Computed values

Task: estimate the r2SCAN+U, with Eu²⁺ and U = 5 eV result for LiEuAs in Pnma (U: 5, valence: 2).
Answer: band gap with the 4f electrons by r2SCAN+U 0.37 eV

Task: estimate the r2SCAN+rVV10 result for triclinic MgFeP$_{8}$ in P$\bar{1}$.
Answer: magnetic moment 0.00 μB per atom

Task: estimate the a learned potential (on structures that it relaxed and DFT didn't) result for NaYGeO4 in Pnma (ion: Na, by: vacancy, directions: 1).
Answer: migration barrier for Na by vacancies, by a learned potential 0.44 eV

Q: What does r2SCAN give for CsK2CuO2 in I4/mmm?
A: The volume is 22.4 Å³ per atom.

Q: What does r2SCAN give for orthorhombic ordered Ba$_{0.5}$Ca$_{0.5}$F$_{2}$ in Pnma?
A: The density is 4.74 g/cm³, the energy above competing phases is 76 meV/atom and the cohesive energy is 5.41 eV/atom.

Task: estimate the r2SCANh result for LiBeB3N4 in C2.
Answer: calculated least direct gap 5.26 eV and density 1.98 g/cm³

Q: What does r2SCAN give for tetragonal BaCu$_{2}$As$_{4}$ in I4/mmm?
A: The volume is 22.6 Å³ per atom.

Q: What does r2SCAN+rVV10 give for K2S3O10 in C2?
A: The formation energy is -1.64 eV per atom.

Q: What does HSE06 give for monoclinic CsGeICl$_{2}$ in Cm?
A: The magnetic moment is 0.00 μB per atom.

Q: What does vdW-DF-cx give for rhombohedral LiSnN in R3m?
A: The volume is 15.2 Å³ per atom.

Q: What does r2SCAN+rVV10 give for ZrSnS3 in Pnma?
A: The share of Sn s in the valence edge is 20 %.

Q: What does r2SCAN give for orthorhombic Ba$_{2}$YF$_{7}$ in Immm?
A: The density is 5.29 g/cm³, the energy above competing phases is 50 meV/atom and the cohesive energy is 5.72 eV/atom.

Task: estimate the r2SCAN+rVV10 result for BiCuPd2O6 in Cmmm.
Answer: magnetic moment 0.05 μB per atom

Q: What does r2SCAN+U give for rutile-type VF$_{2}$?
A: The density is 3.94 g/cm³ and the energy above competing phases is -142 meV/atom.
Measurements on it find a density of 3.96 g/cm³ (293 K).

Task: estimate the r2SCAN result for Ba3CoO4 in R-3c.
Answer: calculated least direct gap 1.52 eV

Q: What does HSE06 give for cubic Cs$_{3}$OI in Pm$\bar{3}$m?
A: The calculated least direct gap is 1.64 eV.

Task: estimate the r2SCAN result for tetragonal SrZrO$_{3}$ in P4/mbm.
Answer: formation energy -3.58 eV per atom
In experiments on SrZrO3 (Pnma), the formation enthalpy is -422.6 kcal/mol (298 K).

Q: What does r2SCAN give for tetragonal Zr$_{4}$GaP in I422?
A: The magnetic moment is 0.00 μB per atom.

Task: estimate the r2SCAN+rVV10 result for orthorhombic SrMnSb$_{2}$ in Pnma.
Answer: magnetic moment 0.00 μB per atom

Task: estimate the PBE result for monoclinic Ni$_{2}$Be$_{3}$B$_{2}$ in C2/c.
Answer: shear modulus 103 GPa and Young's modulus 262 GPa

Q: What does r2SCAN+rVV10 give for InSn2Br5 in I4/mcm?
A: The volume is 30.4 Å³ per atom.

Q: What does PBE give for RhPtGa2 in Fm-3m?
A: The volume is 14.7 Å³ per atom.

Task: estimate the r2SCAN result for trigonal BaTa$_{2}$O$_{6}$ in P$\bar{3}$1m.
Answer: density 7.01 g/cm³ and cohesive energy 7.12 eV/atom
Experimentally, BaTa2O6 (hexagonal, P6/mmm) has a density of 7.65 g/cm³ (experimental density).

Q: What does r2SCAN give for orthorhombic Cs$_{2}$CrO$_{2}$ in Cmcm?
A: The density is 4.78 g/cm³ and the cohesive energy is 3.60 eV/atom.

Q: What does PBE give for tetragonal CeRh$_{2}$B$_{2}$C in I4/mmm?
A: The density is 8.33 g/cm³, the energy above competing phases is -26 meV/atom, the cohesive energy is 6.65 eV/atom and the states at Fermi level is 0.65 per eV per atom.

Task: estimate the HSE06 result for tetragonal AgBaN in P4$_{2}$/mmc.
Answer: volume 22.3 Å³ per atom

Task: estimate the r2SCAN+rVV10 result for hexagonal CsHgP in P6$_{3}$/mmc.
Answer: formation energy -0.39 eV per atom

Q: What does PBE give for orthorhombic Na$_{3}$AlAs$_{2}$ in Ibam?
A: The magnetic moment is 0.00 μB per atom.

Task: estimate the r2SCAN result for tetragonal Ti$_{5}$Al$_{3}$ in I4/mmm.
Answer: shear modulus 61 GPa and Young's modulus 156 GPa

Task: estimate the r2SCAN+rVV10 result for tetragonal NbOCl$_{3}$ in P$\bar{4}$2$_{1}$m (spin polarisation off).
Answer: shear modulus 11.8 GPa and Young's modulus 28.9 GPa

Task: estimate the r2SCAN result for Th3Fe4Ge4 in I4/mmm.
Answer: volume 19.4 Å³ per atom

Q: What does r2SCAN+rVV10 give for monoclinic LaNI in C2/m?
A: The volume is 26.5 Å³ per atom.